copper (space group Fm-3m), (111) cleavage through a layer of interstitial H, H at the cleaved surface after relaxation, H areal density 4.52 nm⁻², i.e. 1 per 4 in-plane primitive cells, uncharged cell, interlayer spacing 2.06 Å at the cut / r²SCAN / work function (of the face with H) 4.8 eV
unsupported 5-cation-layer (111) slab cleaved from ferroelectric o-Hf0.5Zr0.5O2 (Pca21), polar axis along c, alternating Hf and Zr planes, 6 H2O adsorbed per 45 Å² surface cell on each side / LDA on r2SCAN+rVV10 geometries (remark: not checked against measurements; some molecules are loosely bound and turn easily; sensitive to the arrangement of H) / vacuum level at the polarization's positive face minus that at its negative face -2.57 eV
reaction cyclo[C(CH2CH3)CH2CH2CHCH]* → EtCpH* + H* on Ru/Si-terminated CsCl-type RuSi(110), EtCpH: 1-ethylcyclopentadiene / harmonic transition-state theory on optB88-vdW//rev-vdW-DF2 (remark: the same calculation in rev-vdW-DF2 missed its lab check on barriers) / log10 of the forward rate constant in s⁻¹ (200 °C) 5.1 / log10 of the forward rate constant in s⁻¹ (300 °C) 6.5 / log10 of the forward rate constant in s⁻¹ (400 °C) 7.5 / log10 of the backward rate constant in s⁻¹ (300 °C, per site at unit coverages) 5.6
(010) 180° domain wall in orthorhombic Pca21 ZrO2, with the tetragonal pattern reversed and the polar layers in register, which is locally Pbca, strained across the polar axis by -1.5% along a and 0% along b / r2SCAN+rVV10 / mean bond length of Zr (inside a domain) 2.153 Å / mean bond length of Zr (at the wall) 2.151 Å / mean bond length of Zr (at the moving wall's transition state) 2.191 Å
amorphous Al2O3 capacitor with TiN(001) electrodes and 5.2 excess O atoms per nm², Ti atom (bonded to 5 N at 1.93 to 2.15 Å; 2.2 Å from the defect's centre; 0.3 Å into the electrode from the electrode's outer plane) at an O vacancy (1.9 Å into the amorphous Al2O3 from the electrode's outer plane) in a stack / r2SCAN ΔSCF (remark: atoms' shifts narrowly missed their lab check; one small model of the interface; the stack has a lower, rebuilt form) / core-level Ti 2p3/2 binding energy (from the Fermi level, calibrated to one measured line) 455.34 eV / core-level Ti 2p binding-energy shift (relative to the mean line inside the electrode without the defect) 0.31 eV
polar Pca2₁ phase of Hf0.5Zr0.5O2 with 6.25 cat.% Ce, (001) layer strained biaxially by -3%, random alloy modelled by a single Hf15Zr15Ce2O64 SQS, no domain walls, long axis as 1 and polarization direction as 3, fluorite taken as the nonpolar reference / r²SCAN (remark: not checked against measurements; functionals disagree widely) / piezoelectric constant d33,f of a clamped film (along its normal) -1.03 pm/V
HfO2(-111) (monoclinic, clean surface), surface Hf atom (bonded to 6 O, and to Br of the adsorbate; 1.3 Å below the adsorbate-free surface's top heavy atom) beside reacted HBr (split into Br (on Hf) and H (on O)), 0.76 nm⁻² coverage / HSE06 ΔSCF on r2SCAN+rVV10 geometries (remark: its lab check passed, but had no case like this; other products may be lower; less sure for a transition metal in a compound) / core-level Hf 4f7/2 binding-energy shift (relative to the substrate's own line) 0.09 eV
α-cristobalite SiO2(101) with 4.9 single Si-OH groups per nm², reaction O-SiMe2(NMe2)* + H2 → O-SiHMe2* + HNMe2 (co-reactant's ligand exchange; following O-H* + SiMe2(NMe2)2 → O-SiMe2(NMe2)* + HNMe2; the grafted Si is bonded to one O of the surface), 1.63 nm² surface cell / transition-state theory on HSE06-D3(BJ)//r2SCAN+rVV10 (remark: r2SCAN+rVV10 missed its lab check on barriers) / log10 of the rate of crossing the barrier in s⁻¹ (from the gas at 1 Torr, per free site, 100 °C) -23.3 / log10 of the rate of crossing the barrier in s⁻¹ (from the gas at 1 Torr, per free site, 200 °C) -17.6 / log10 of the rate of crossing the barrier in s⁻¹ (from the gas at 1 Torr, per free site, 300 °C) -13.9 / log10 of the rate of crossing the barrier in s⁻¹ (from the gas at 1 Torr, per free site, 400 °C) -11.3